Calculations on an O vacancy with added H near the interface of HfO2/SiO2 on Si(001) (model 2) (at a depth of 0.0 Å in Si, measured from interface 1 between its upper (001) face and SiO2) with HSE (remark: one site in one model; not checked against measurements) yield a defect binding energy (positive if binding is favorable) relative to H_i placed 6.5 Å inside the Si, with the Fermi energy at the VBM of Si of 0.89 eV, an energy gained on trapping H from an interstitial site 6.5 Å deep in the Si with E_F at Si midgap of 0.89 eV and a binding energy E_b vs. H_i located 6.5 Å into the Si (E_F at the Si CBM, positive = bound) of 0.68 eV.